Sc2AuZn2 in Cm / r²SCAN / ε_2 at 3 eV excluding the intraband (Drude) term 10 / ε_2 at 5 eV excluding the intraband (Drude) term 7.4
Al₄Y₅Zn in P4/mmm, #123 / r²SCAN / ε_2 at 3 eV excluding the intraband (Drude) term 16 / ε_2 at 5 eV excluding the intraband (Drude) term 4.2
LaMgRhIn3 in Pmma / r²SCAN / ε_2 at 0.5 eV excluding the intraband (Drude) term 29 / ε_2 at 0.75 eV excluding the intraband (Drude) term 18 / ε_2 at 1 eV excluding the intraband (Drude) term 17 / ε_2 at 1.25 eV excluding the intraband (Drude) term 30 / ε_2 at 1.5 eV excluding the intraband (Drude) term 34 / ε_2 at 2 eV excluding the intraband (Drude) term 29
AgAsSe₂ in P4mm, #99 / r²SCAN / ε_2 at 3 eV excluding the intraband (Drude) term 6.0 / ε_2 at 5 eV excluding the intraband (Drude) term 7.7
Al₄Ca₂MgZn₃ in P4̄m2, #115 / r²SCAN / ε_2 at 3 eV excluding the intraband (Drude) term 17 / ε_2 at 5 eV excluding the intraband (Drude) term 4.2
MgPd2CuGa2 in P-3m1 / r²SCAN / ε_2 at 3 eV excluding the intraband (Drude) term 8.8 / ε_2 at 5 eV excluding the intraband (Drude) term 6.7
NSnZr₂ in R3̄m, #166 / r²SCAN / ε_2 at 3 eV excluding the intraband (Drude) term 13 / ε_2 at 5 eV excluding the intraband (Drude) term 6.9
LiY3S4 in Pm-3m / r²SCAN / ε_2 at 3 eV excluding the intraband (Drude) term 0.29 / ε_2 at 5 eV excluding the intraband (Drude) term 5.6